DFT results

MoV₃S₆Se₂ (space group C2/m); GGA-PBEsol; cell volume per atom 17 Å³ per atom
LiCa2AgCl6 (space group R3), at 2 GPa; HSE; relative volume change -5.660 %